First-principles data

## Ag4Cu3(001) surface (I4/mmm, tetragonal)
the study of adsorption in HSE06 (starting from r2SCAN's structures) results
ΔE_ads(COOH) at the HSE06 level: 0.20 eV
COOH adsorption energy minus HCOO adsorption energy with the HSE06 hybrid functional: 0.914 eV
ΔE_ads(HCOO) at the HSE06 level: -0.71 eV